DFT results

SnS (P6_3/mmc, No. 194)
functional: r²SCAN+rVV10
computed band gap Eg: 0.0 eV
measured: SnS (Pnma): band gap = 1.09 eV

NbKO3 (P4mm, No. 99)
functional: PBE
relative energy E_rel (reference: Pm-3m structure): -15.04 meV/atom

PtB (P6_3/mmc, No. 194)
functional: r²SCAN+rVV10
heat of formation: 0.2 eV/atom

InCu3Sr2O7 (Pmmm, No. 47), external pressure of 4 GPa
functional: PBE
computed band gap Eg: 0.0 eV

gamma-P3N5 (Imm2, No. 44), biaxial ε∥ = -2.4%, (001) plane
functional: revTPSS
mh* (harmonic average over directions): 0.994 m_0

Ge3Cl8 (P2_1/c, No. 14)
functional: LDA
remark: doubtful
effective mass of electrons: 1.50 m_0

GaBiO3 (P6_3/mmc, No. 194)
functional: PBEsol
lowest optical phonon frequency at Γ (imaginary shown as negative): 51.26 cm^-1
orientationally averaged electronic relative permittivity εr,∞: 5.986
static refractive index n(0) averaged over directions: 2.447

MoIrO5 (Pmma, No. 51), under +1.2% shear between [001] and [010]
functional: PET-MAD-S 1.6 (machine-learned potential)
elastic strain energy: 0.388 meV/atom
shear stress τ: 0.864 GPa